{"compound": "Nd3Ni2Al5", "space_group": "Immm", "method": "r²SCAN", "density ρ [g cm⁻³]": 5.29, "energy above the lowest-energy combination of other phases [meV atom⁻¹]": 194, "N(EF) [per eV per atom]": 0.62}
{"compound": "wurtz-stannite Ag2CdGeS4", "method": "r2SCAN+rVV10", "density ρ [g cm⁻³]": 4.85, "energy above the lowest-energy combination of other phases [meV atom⁻¹]": -9, "cohesive energy per atom [eV per atom]": 3.42, "measured": "density 4.8334 g/cm³ (orthorhombic, Pmn2_1, X-ray density)"}